Simulation summary

Cu2SiTe3 [No. 8] | optPBE-vdW | electronic density of states near the Fermi level (within about 0.4 eV): 0.219 states/eV per atom
Ca4TeSBr2 [No. 10] | LDA | electronic density of states near the Fermi level (within about 0.4 eV): 0.461 states/eV per atom | highest Γ-point phonon frequency of the simulation cell: 271.0 1/cm
HfPt4Se9Te [P3m1], +2.4% biaxial strain in the (0001) plane, other dimensions held | rVV10 | electronic density of states near the Fermi level (within about 0.4 eV): 0.305 states/eV per atom | energy difference ΔE with respect to the unstrained lattice: 14.25 meV per atom | average in-plane stress (σ_xx + σ_yy)/2 (tensile > 0): 3.832 GPa
Sr2Au2Zn3Si3 [C2] | optPBE-vdW | electronic density of states near the Fermi level (within about 0.4 eV): 0.368 states/eV per atom
Y3PSe2 [No. 12] | AM05 | electronic density of states near the Fermi level (within about 0.4 eV): 0.419 states/eV per atom
SnCdZnO3 [P-3m1] | r2SCAN+rVV10 | electronic density of states near the Fermi level (within about 0.4 eV): 0.076 states/eV per atom
Zr2CrFe3 [No. 166] | PBEsol (remark: not the ground state) | electronic density of states near the Fermi level (within about 0.4 eV): 1.181 states/eV per atom | near-E_F spin polarization: -15.12 % | shear modulus (VRH average): 62.47 GPa | polycrystalline Young's modulus (Hill): 169.1 GPa | second-order elastic constant C11: 314.4 GPa | second-order elastic constant C12: 144.0 GPa
SnGeSi4 [No. 156], -1.6% uniaxial strain along [0001] | r2SCAN | electronic density of states near the Fermi level (within about 0.4 eV): 0.060 states/eV per atom | energy difference ΔE with respect to the unstrained lattice: 2.934 meV per atom | tension-positive uniaxial stress: -2.605 GPa
Mn6Zn2CN [No. 225] | HISS | electronic density of states near the Fermi level (within about 0.4 eV): 0.124 states/eV per atom | near-E_F spin polarization: 42.59 % | largest atomic spin magnetic moment: 3.852 μ_B
Hf3S2Se2Te2 [C2/m] | LDA | electronic density of states near the Fermi level (within about 0.4 eV): 0.195 states/eV per atom
Sc2ZrPdPt2 [C2/c], +2% biaxial strain in the (001) plane | HSE06 | electronic density of states near the Fermi level (within about 0.4 eV): 0.376 states/eV per atom | energy difference ΔE with respect to the unstrained lattice: 10.88 meV per atom | average in-plane stress (σ_xx + σ_yy)/2 (tensile > 0): 4.582 GPa
SrGa4 [Fmmm] | optB86b-vdW (remark: doubtful) | electronic density of states near the Fermi level (within about 0.4 eV): 0.229 states/eV per atom
Pd5Sn7 [No. 107], -1.5% uniaxial strain along [100] | HSE06 | electronic density of states near the Fermi level (within about 0.4 eV): 0.295 states/eV per atom | energy difference ΔE with respect to the unstrained lattice: 1.439 meV per atom | tension-positive uniaxial stress: -1.489 GPa
Zr4W4Al3Ga [No. 38] | SOGGA11 | electronic density of states near the Fermi level (within about 0.4 eV): 0.548 states/eV per atom
1T-silicon ditelluride [No. 164] | r2SCAN (remark: doubtful) | electronic density of states near the Fermi level (within about 0.4 eV): 0.372 states/eV per atom
ZrNbW [No. 74] | r2SCAN+SOC | electronic density of states near the Fermi level (within about 0.4 eV): 1.057 states/eV per atom
Hf2Ta3WC6 [No. 164] | MS1 | electronic density of states near the Fermi level (within about 0.4 eV): 0.291 states/eV per atom
Hf3TaS6TeSe [No. 8] | rVV10 | electronic density of states near the Fermi level (within about 0.4 eV): 0.363 states/eV per atom | highest Γ-point phonon frequency of the simulation cell: 313.5 1/cm | enthalpy of mixing ΔH_mix from the C2/m end members Hf3TaS6Se2 and Hf3TaS6Te2: 2.365 meV per atom
BaAuO2 [No. 12] | PBEsol | electronic density of states near the Fermi level (within about 0.4 eV): 1.075 states/eV per atom
Ti3NbSi8 [No. 8] | r2SCAN | electronic density of states near the Fermi level (within about 0.4 eV): 0.322 states/eV per atom | highest Γ-point phonon frequency of the simulation cell: 473.0 1/cm | enthalpy of mixing ΔH_mix from the Cmcm end members NbSi2 and TiSi2: -2.276 meV per atom
Zn3Pt6CoNi2 [No. 12], on the lattice of Mg3Pt6CoNi2 | GAM (remark: doubtful: it relaxed to a cell whose proportions differ from the given one's by over 8%) | electronic density of states near the Fermi level (within about 0.4 eV): 0.956 states/eV per atom | near-E_F spin polarization: -65.45 % | largest atomic spin magnetic moment: 2.202 μ_B
lanthanum monoxide [No. 225] | HSEsol (remark: doubtful) | electronic density of states near the Fermi level (within about 0.4 eV): 0.314 states/eV per atom
MgHgSe2 [No. 123] | WC | electronic density of states near the Fermi level (within about 0.4 eV): 0.243 states/eV per atom
La2W4SiGe3C2 [No. 107], +0.8% uniaxial strain along [110] | HSE06 | electronic density of states near the Fermi level (within about 0.4 eV): 0.297 states/eV per atom | energy difference ΔE with respect to the unstrained lattice: 1.338 meV per atom | tension-positive uniaxial stress: 3.147 GPa